{"formula": "(-111) surface of monoclinic HfO2, hydroxylated with 2.3 terminal and 2.3 bridging OH plus 2.3 H2O per nm²", "case": "reaction O-H* + Hf(NEtMe)4 → O-Hf(NEtMe)3* + HNEtMe (first ligand exchange), in-plane supercell area of 1.31 nm²", "xc": "r²SCAN+rVV10", "remark": "other bonds change too", "zero-point energy correction to the activation barrier from the adsorbed state [eV]": -0.05, "ZPE correction to the reaction energy from separated reactants to separated products [eV]": -0.01}
{"formula": "the aqueous cleavage of the Si-N bond of SiF3-NHSiH3 (a cluster model of silicon nitride) by HF2⁻", "case": "4 further explicit waters, etchant at 1 mol/L, associative path", "xc": "LC-ωPBE-D3(BJ)/SMD//B3LYP-D4", "remark": "this method missed its lab check; in ωB97M-V/SMD it lies below a neighboring minimum, so is no barrier from that side", "relative Gibbs energy of TS1 (Si-F bond forming and H transfer, 25 °C, separated reactants taken as zero) [kJ/mol]": 27.3, "G_rel of the 2nd TS (H transfer, 25 °C, reference: reactants at infinite separation) [kJ/mol]": -4.9, "free-energy change at 25 °C on going from the isolated reactants to the third transition state (formation of the Si-O bond) [kJ/mol]": -10.2}
{"formula": "bare Pt(110)", "case": "recoil ejection of Pt from the surface, kick along the outward normal to the Pt atom, which has 7 Pt-Pt bonds to the surface and is outermost, 0.87 nm² cell at 0 K", "xc": "r2SCAN meta-GGA", "average Pt-Pt bond length to the surface before the kick [Å]": 2.71, "q_Bader of the kicked Pt (before the kick) [e]": -0.03, "average QTAIM charge of the Pt atoms directly bonded to it before the impulse [e]": 0.00}
{"formula": "a-GaZnO (Ga:Zn = 5:1)", "case": "Ga atom (neighbours O at 1.83, 1.86, 1.90 and 1.93 Å; nearest metal Ga at 2.95 Å; 3.47 Å from the defect) at interstitial H (charge +1; as a hydroxyl; nearest metals Ga at 2.4 Å, Ga at 2.5 Å, Ga at 2.9 Å, Ga at 3.1 Å and Zn at 3.3 Å)", "xc": "LAK ΔSCF on r²SCAN geometries", "remark": "not checked against measurements; a learned potential made the glass; without the cell's charged background, about 0.2 eV higher per unit of positive charge", "ΔBE(Ga 2p) relative to the Ga mean in the defect-free film [eV]": 0.70}
{"formula": "bare Si0.25Ge0.75(001)-2×1", "case": "band of the symmetric As-H stretch of AsH2 bonded to Si (one mode per cell) at the reacting site after the step AsH3(g) → AsH2* + H* (at the two atoms of one dimer (bare Si and bare Si)), in-plane cell area of 2.5 nm²", "xc": "r²SCAN+rVV10", "remark": "the product may have lower forms", "harmonic vibrational frequency [cm^-1]": 2130, "Morse-estimated fundamental ν01 [cm^-1]": 2049, "harmonic wavenumber ν̃ of the deuterated analogue (D instead of H) [cm^-1]": 1516}
{"formula": "hafnium zirconate (HfZrO4)", "sg": "Pc", "case": "Al-Y pair (Al_Zr–Y_Zr), polar orthorhombic phase, Hf and Zr in alternate (001) planes, charge -1, spin 1/2, about C1 symmetry, nucleus: Hf with 7 O at 2.06 to 2.32 Å, 3.58 Å from the atom with the most spin", "xc": "DD-PBE0 on HSE06 geometries", "remark": "this charge is never the stable one; the isotropic part lacks core polarization", "isotropic hyperfine coupling constant of ¹⁷⁷Hf [MHz]": -4.61, "axial part (A∥ − A_iso)/2 of the ¹⁷⁷Hf hyperfine tensor [MHz]": 0.33}
{"formula": "a-InZnO (In:Zn = 1:5)", "case": "Zn atom (bonded to 3 O; to 4 O without the defect; 2.35 Å from the defect) at an O vacancy with one H 2.3 Å away (charge -1; as H on metal; the missing O was bonded to 1 In and 4 Zn; the metals nearest to the vacant site are Zn at 1.5 Å, Zn at 1.7 Å, Zn at 2.0 Å, Zn at 2.4 Å and In at 2.4 Å)", "xc": "LAK on r²SCAN geometries", "remark": "such values missed their lab check; a learned potential made the glass; it may ionize in a larger cell; metals trap two of the electrons, and in HSE06 such forms are almost never as stable as charge +1", "⁶⁷Zn quadrupolar coupling constant C_Q [MHz]": 32.3}
{"formula": "atomic N/GaSb(110), clean surface", "case": "0.63 adsorbates per nm²", "xc": "ωB97M-V//r²SCAN+rVV10", "remark": "the same calculation in r2SCAN+rVV10 missed its lab check; a bond of the surface opens", "ΔE_ads (negative means binding) [eV]": -3.34, "adsorption energy with respect to 1/2 N2(g) [eV]": 1.66}
{"formula": "interstitial H in amorphous Ga-Sn-Zn oxide (Ga:Sn:Zn = 1:2:4)", "case": "charge +1, as a hydroxyl whose O is bonded to Zn at 2.02 Å, Sn at 2.06 Å, with the next O 2.25 Å from H", "xc": "r2SCAN meta-GGA", "remark": "a learned potential made the glass; this method's wavenumbers just missed their lab check", "harmonic O-H stretching frequency [cm^-1]": 3633, "O-H bond length [Å]": 0.972, "net atomic charge of H from Bader analysis [e]": 0.59}
{"formula": "indium monophosphide (InP)", "sg": "F-43m", "case": "recoil event initiated on the indium sublattice, 4 P nearest neighbours, 144-atom supercell at 0 K, initial velocity ~3° from [111] and 3° from the vector to one of those neighbours, aimed to miss the P atom 2.5 Å ahead by 0.1 Å", "xc": "r²SCAN molecular dynamics", "remark": "not checked against measurements", "threshold displacement energy for any permanent damage [eV]": 11.4, "Ed (Frenkel defect, not necessarily of the primary knock-on atom) [eV]": 11.4}
{"formula": "I adsorbed on clean Rh(100), coverage 3.5 nm⁻²", "case": "surface area of 1.15 nm² per cell", "xc": "r²SCAN+rVV10", "remark": "from a provisional projection; its electronic state is in doubt; r2SCAN+rVV10's magnetism here may be an artefact", "back-bond strength as mean ICOHP before modification, Rh–Rh bonds that stay intact at surface Rh bonding to 1 added I [eV]": -1.33, "mean ICOHP per intact Rh–Rh back bond in the modified surface, surface Rh carrying 1 added I [eV]": -1.27}
{"formula": "diamond cubic elemental silicon", "case": "Zn-Li pair (Zn_Si–Li_i), charge 0, spin 1/2, about C1 symmetry, nucleus: Zn with 4 Si at 2.31 to 2.50 Å and 1 Li at 2.38 Å, part of the defect, 2.5 Å from the atom with the most spin", "xc": "HSE06 hybrid DFT", "remark": "probably depends on the cell's size", "eQV_zz/h (⁶⁷Zn) [MHz]": 29.8, "quadrupolar asymmetry parameter ηQ": 0.85, "spin density integrated over the atom's Voronoi cell [electrons]": 0.091, "s-projected spin magnetization within the atom's PAW sphere [electrons]": -0.002, "l = 1 component of the spin population in the atom's PAW sphere [electrons]": 0.041, "d-projected spin magnetization within the atom's PAW sphere [electrons]": 0.009}
{"formula": "Si0.5Ge0.5(100), with OH on each dimer's Si and H on its Ge, on alternate sides of the row", "case": "band of the O-H stretch of OH bonded to Si (3 modes per cell) at the reacting site before the step O-H* + SiMe3(NMe2) → O-SiMe3* + HNMe2, 1.2 nm² cell", "xc": "r²SCAN+rVV10", "remark": "not checked against measurements; one random arrangement of the alloy", "infrared intensity per cell for polarization perpendicular to the surface [km/mol]": 47}
{"formula": "amorphous multicomponent oxide with In, Ga and Zn cations in a mole ratio of 5:1:6", "case": "O atom (bonded to 3 In and 1 Zn at 2.03 to 2.35 Å), melt-quench model no. 7, without defects", "xc": "r²SCAN with semicore states", "remark": "such values missed their lab check; a learned potential made the glass", "C_Q(¹⁷O) [MHz]": -3.28}
{"formula": "AlCpI2 adsorbed on Al-terminated NiAl(100)", "xc": "detailed balance with unit sticking on r²SCAN+rVV10//rev-vdW-DF2", "remark": "the same calculation in rev-vdW-DF2 missed its lab check on binding energies; an adsorbate's ring lies on the surface, and has nearly left its metal", "log10 k_des (s⁻¹) at 200 °C": -17.7, "log10 k_des (s⁻¹) at 300 °C": -11.2, "log10 k_des (s⁻¹) at 400 °C": -6.7}
{"formula": "amorphous multicomponent oxide with In, Ga and Zn cations in a mole ratio of 3:1:1", "case": "O atom (bonded to 3 In and 1 Zn; 2.95 Å from the defect) at an O vacancy holding one H (charge -1; as H on metal; the missing O was bonded to 2 In, 1 Ga and 1 Zn; nearest metals Zn at 2.0 Å, Ga at 2.1 Å, In at 2.3 Å, In at 2.5 Å and In at 3.2 Å)", "xc": "HSE06 on r²SCAN geometries", "remark": "such values missed their lab check; a learned potential made the glass; it may ionize in a larger cell; metals trap two of the electrons, and in HSE06 such forms are almost never as stable as charge +1; the sign means little, as η is near 1", "C_Q(¹⁷O) [MHz]": -2.16}